Simulation summary

* regular Ge-Ge bond with 2 added H atoms near the nitrided GeO$_2$/Ge(001) interface, Ge side of interface 2, d = 1.1 Å: r2SCAN meta-GGA (remark: one site in one model; one charge is only metastable; the same calculation in HSE06 missed its lab check) transition level above valence band of Ge (+1/0) -0.42 eV
* oxygen vacancy with added hydrogen near the interface between HfO$_2$ and (001) germanium, located 0.4 Å into the amorphous HfO$_2$ film from interface 1, the upper (001) germanium surface: TASK (remark: one site in one model; a metastable level in HSE06; the passivant doesn't stay bonded at the defect; includes a wider rearrangement of the stack; the same calculation in HSE06 missed its lab check) transition level above valence band of Ge (+2/+1) 0.11 eV, transition level above valence band of Ge (0/-1) 0.29 eV